Formula & System & Functional & Remark & Result \\
\hline
clean GaAs(110) & reaction Sn (adatom) + Ga (top layer) → Sn (top layer) + Ga (adatom) (incorporation of an adatom), 1.35 nm² cell & r2SCAN+rVV10 & - & ⟨r⟩ of the Sn–host bonds with Sn in the adatom position 3.01 Å; ⟨r⟩ of the Sn–host bonds with Sn embedded in the topmost layer 2.78 Å \\
Cl-covered Ge(110) & neutral Sn atom on Ge's site, 1.36 nm² cell & r2SCAN+rVV10 & includes the strain of a crowded layer & avg. Sn-host bond length (top atomic layer) 2.61 Å; average tin–host bond length (tin in the second atomic layer) 2.60 Å; bond length averaged over all bonds from a third-atomic-layer Sn atom to the host lattice 2.59 Å; mean host–Sn bond length, layer 4 2.59 Å; mean Sn-host bond distance (Sn in the 6th atomic layer) 2.58 Å \\